## MgSrN (space group Cmcm, orthorhombic)
r2SCAN+rVV10 results
shortest Mg–N bond length: 2.14 angstrom
shortest Sr–N bond length: 2.52 angstrom

## GaZnFe4C2 (space group P-6m2, hexagonal)
r²SCAN results
plasma energy: 2.32 eV
root-mean-square Fermi velocity: 3.74 ×10⁵ m/s
product of resistivity and mean free path: 34.3 ×10⁻¹⁶ Ω m²
lowest Drude plasma frequency: 0.68 eV
largest principal plasma frequency: 2.81 eV
ρ_0λ along the best axis: 23.5 ×10⁻¹⁶ Ω m²

## HfAg2Fr2Se4 (space group C222, orthorhombic)
r2SCAN+rVV10 results
m_h* (∥ a): 0.59 m_e
c-axis hole mass m_h,c: 0.67 m_e
hole mass along the b-axis: 31 m_e

## GaRuVTa (space group F-43m, cubic)
r²SCAN results
heat of formation: -0.46 eV/atom

## MgTiRh4Zn2 (space group P4/mmm)
r²SCAN results
incompressibility: 182 GPa

## HfTlLiF6 (space group P-31c, trigonal)
r²SCAN results
electric field gradient (EFG) V_zz at lithium nuclei: -0.061 ×10²¹ V/m²
asymmetry parameter η of the Li EFG tensor: 0.00
absolute value of the nuclear quadrupole coupling constant of lithium: 0.059 MHz
max. NQR freq. (Li): 0.029 MHz
electric field gradient (EFG) V_zz at thallium nuclei: -5.46 ×10²¹ V/m²
asymmetry parameter η of the Tl EFG tensor: 0.00

## GaAgSr2 (space group P21/m, monoclinic)
r²SCAN results
electric field gradient (EFG) V_zz at silver nuclei: -15.2 ×10²¹ V/m²
asymmetry parameter η of the Ag EFG tensor: 0.25
electric field gradient (EFG) V_zz at gallium nuclei: 3.65 ×10²¹ V/m²
asymmetry parameter η of the Ga EFG tensor: 0.22
absolute value of the nuclear quadrupole coupling constant of gallium: 15.1 MHz
max. NQR freq. (Ga): 7.61 MHz

## Be2KB3O7 (space group C2/c, monoclinic)
HSE results
calculated min. direct gap: 7.56 eV
calculated band gap with SOC: 7.36 eV